{"formula": "a-SiO2 (4.1 OH/nm²)", "case": "RuO4 adsorbed on a full inhibitor layer of butyl(dimethylamino)dimethylsilane (bound by SiMe2(nBu)(NMe2) + H* → SiC6H15* + C2H7N; 2.1 per nm²), in-plane cell area 1.45 nm², pressure of the gas 10 Pa", "xc": "transition-state theory on rev-vdW-DF2//r2SCAN+rVV10", "remark": "not checked against measurements; one patch of a glass that a learned potential made; the slab has a lower form; with estimated vibrations", "log10 of the equilibrium fractional coverage by the intact molecule, ignoring reactions (250 °C)": -7.5}
{"formula": "β-phase Si3N4(0001) covered by 6.0 OH and 6.0 NH per nm²", "case": "HfCl4 adsorbed on a full inhibitor layer of (dimethylamino)trimethylsilane (bound by SiMe3(NMe2) + H* → SiC3H9* + C2H7N; 2.0 per nm²), in-plane cell area 1.50 nm², pressure of the gas 10 Pa", "xc": "transition-state theory on r2SCAN+rVV10", "remark": "not checked against measurements; the slab has a lower form; with estimated vibrations", "log10 of the equilibrium fractional coverage by the intact molecule, ignoring reactions (250 °C)": -10.1}
{"formula": "amorphous HfO2 with 6.7 OH per nm²", "case": "bis(ethylcyclopentadienyl)ruthenium adsorbed on a full inhibitor layer of (dimethylamino)trimethylsilane (bound by SiMe3(NMe2) + H* → SiC3H9* + C2H7N; 2.5 per nm²), less one molecule per cell,, 1.19 nm² cell, gas at 10 Pa", "xc": "transition-state theory on HSE06-D3(BJ)//r2SCAN+rVV10", "remark": "not checked against measurements; one patch of a glass that a learned potential made; with estimated vibrations", "log10 of the equilibrium fractional coverage by the intact molecule, ignoring reactions (250 °C)": -3.2}
{"formula": "a-Ta2O5 (4.7 OH/nm²)", "case": "bis(ethylcyclopentadienyl)ruthenium adsorbed on a full inhibitor layer of acetic acid (bound by AcOH + OH* → C2H3O2* + H2O; 3.9 per nm²), less one molecule per cell,, in-plane cell area 1.27 nm², pressure of the gas 10 Pa", "xc": "transition-state theory on optB88-vdW//r2SCAN+rVV10", "remark": "not checked against measurements; one patch of a glass that a learned potential made; the slab has a lower form; with estimated vibrations", "log10 of the equilibrium fractional coverage by the intact molecule, ignoring reactions (250 °C)": 0.0}
{"formula": "clean (110) surface of tungsten", "case": "Mo(CO)6 adsorbed on a full inhibitor layer of 1,3-dimethylimidazol-2-ylidene (bound by IMe → C5H7N2* + ½ H2; 3.4 per nm²), less one molecule per cell,, in-plane cell area 1.48 nm², pressure of the gas 10 Pa", "xc": "transition-state theory on rev-vdW-DF2//r2SCAN+rVV10", "remark": "not checked against measurements; the adsorbed molecule has taken so much charge that it has all but reacted; with estimated vibrations", "log10 of the equilibrium fractional coverage by the intact molecule, ignoring reactions (250 °C)": 0.0}
{"formula": "clean (110) surface of molybdenum", "case": "bis(cyclopentadienyl)dihydridomolybdenum adsorbed on a full inhibitor layer of acetylacetone (enol) (bound by Hacac → C5H7O2* + ½ H2; 3.3 per nm²), in-plane cell area 1.54 nm², pressure of the gas 10 Pa", "xc": "transition-state theory on r2SCAN+rVV10", "remark": "not checked against measurements; with estimated vibrations", "log10 of the equilibrium fractional coverage by the intact molecule, ignoring reactions (250 °C)": -8.1}
{"formula": "bare Pt(111)", "case": "HfCl4 adsorbed on a full inhibitor layer of ethanol (bound by EtOH → C2H5O* + ½ H2; 4.2 per nm²), less one molecule per cell,, 1.67 nm² cell, gas at 10 Pa", "xc": "transition-state theory on optB88-vdW//r2SCAN+rVV10", "remark": "not checked against measurements; with estimated vibrations", "log10 of the equilibrium fractional coverage by the intact molecule, ignoring reactions (250 °C)": 0.0}
{"formula": "clean (0001) surface of cobalt", "case": "tricarbonyl(trimethylenemethane)ruthenium adsorbed on a full inhibitor layer of (dimethylamino)trimethylsilane (bound by SiMe3(NMe2) → SiC5H14N* + ½ H2; 2.0 per nm²), less one molecule per cell,, in-plane cell area 1.47 nm², pressure of the gas 10 Pa", "xc": "transition-state theory on rev-vdW-DF2//r2SCAN+rVV10", "remark": "not checked against measurements; with estimated vibrations", "log10 of the equilibrium fractional coverage by the intact molecule, ignoring reactions (250 °C)": 0.0}
{"formula": "clean TiN(100) surface", "case": "bis(ethylcyclopentadienyl)ruthenium adsorbed on a full inhibitor layer of chlorotrimethylsilane (bound by SiMe3Cl → SiC3H9* + Cl*; 2.2 per nm²), less one molecule per cell,, in-plane cell area 1.78 nm², pressure of the gas 10 Pa", "xc": "transition-state theory on optB88-vdW//r2SCAN+rVV10", "remark": "not checked against measurements; with estimated vibrations", "log10 of the equilibrium fractional coverage by the intact molecule, ignoring reactions (250 °C)": 0.0}
{"formula": "clean (0001) surface of ruthenium", "case": "bis(cyclopentadienyl)ruthenium adsorbed on a full inhibitor layer of butylphosphonic acid (bound by BuPO3H2 → PC4H10O3* + ½ H2; 5.7 per nm²), in-plane cell area 1.57 nm², pressure of the gas 10 Pa", "xc": "transition-state theory on rev-vdW-DF2//r2SCAN+rVV10", "remark": "not checked against measurements; the reference layer relaxed to a lower form; with estimated vibrations", "log10 of the equilibrium fractional coverage by the intact molecule, ignoring reactions (250 °C)": -7.4}
{"formula": "a-Al2O3 (7.2 OH/nm²)", "case": "W(CO)6 adsorbed, in-plane cell area 1.11 nm², pressure of the gas 10 Pa", "xc": "transition-state theory on r2SCAN+rVV10", "remark": "not checked against measurements; includes a surface proton's move; one patch of a glass that a learned potential made; the slab has a lower form", "log10 of the equilibrium fractional coverage by the intact molecule, ignoring reactions (250 °C)": -6.5}
{"formula": "clean (111) surface of copper", "case": "tetrakis(ethylmethylamido)hafnium adsorbed on a full inhibitor layer of acetic acid (bound by AcOH → C2H3O2* + ½ H2; 6.7 per nm²), less one molecule per cell,, in-plane cell area 1.48 nm², pressure of the gas 10 Pa", "xc": "transition-state theory on optB88-vdW//r2SCAN+rVV10", "remark": "not checked against measurements; with estimated vibrations", "log10 of the equilibrium fractional coverage by the intact molecule, ignoring reactions (250 °C)": -8.0}